{"formula": "single Al atom adsorbed on 4H-SiC(0001) whose top-layer Si atoms each carry one H", "xc": "rev-vdW-DF2", "remark": "the same calculation in r2SCAN+rVV10 missed its lab check on metal adatoms", "adsorption energy relative to the free atom (negative = bound) [eV]": -0.402}
{"formula": "lone S ad-atom on Hf(0001)", "xc": "PBEsol", "remark": "not checked against measurements", "adsorption energy relative to the free atom (negative = bound) [eV]": -6.993}
{"formula": "a single Pt adatom on Al(100)", "xc": "RPBE", "remark": "the same calculation in r2SCAN+rVV10 missed its lab check on metal adatoms; the adatom is partly embedded, or the surface buckles under it", "adsorption energy relative to the free atom (negative = bound) [eV]": -6.836}
{"formula": "Co/Rh(111) (single adatom, 3% biaxial tensile strain)", "xc": "r²SCAN+rVV10", "remark": "this method missed its lab check on metal adatoms; the slab's magnetism may be an artefact", "adsorption energy relative to the free atom (negative = bound) [eV]": -3.882}
{"formula": "a single Sb adatom on Ir(111)", "xc": "PBEsol", "remark": "not checked against measurements", "adsorption energy relative to the free atom (negative = bound) [eV]": -4.970}
{"formula": "Cr/β-Si3N4(0001) (single adatom, clean surface)", "xc": "r²SCAN+rVV10", "remark": "this method missed its lab check on metal adatoms; the adatom is metastable, as it's lower once it enters or rearranges the surface; it lies within the top layers, so is no ordinary adatom; functionals disagree on its spin; the surface is metastable, as it has a lower form", "adsorption energy relative to the free atom (negative = bound) [eV]": -4.044}
{"formula": "a single Co adatom on two layers of pseudomorphic Pd on Ru(0001)", "xc": "RPBE", "remark": "the same calculation in r2SCAN+rVV10 missed its lab check on metal adatoms; the added element's arrangement is assumed", "adsorption energy relative to the free atom (negative = bound) [eV]": -2.848}
{"formula": "a single Ti adatom on Au(111) under 1.5% of biaxial tension", "xc": "RPBE", "remark": "the same calculation in r2SCAN+rVV10 missed its lab check on metal adatoms", "adsorption energy relative to the free atom (negative = bound) [eV]": -3.448}
{"formula": "lone Co adatom on two epitaxial Pd monolayers strained to the in-plane lattice of the underlying Mo(110)", "xc": "PBEsol", "remark": "the same calculation in r2SCAN+rVV10 missed its lab check on metal adatoms; probably depends on the cell's size; the added element's arrangement is assumed", "adsorption energy relative to the free atom (negative = bound) [eV]": -4.475}
{"formula": "single Au adatom on unpassivated W-terminated WC(0001)", "xc": "r²SCAN+rVV10", "remark": "this method missed its lab check on metal adatoms", "adsorption energy relative to the free atom (negative = bound) [eV]": -4.153}
{"formula": "a single Mg adatom on Ag(111)", "xc": "RPBE", "remark": "the same calculation in r2SCAN+rVV10 missed its lab check on metal adatoms", "adsorption energy relative to the free atom (negative = bound) [eV]": -0.894}
{"formula": "lone Cl ad-atom on Pd(100)", "xc": "PBEsol", "remark": "not checked against measurements", "adsorption energy relative to the free atom (negative = bound) [eV]": -3.809}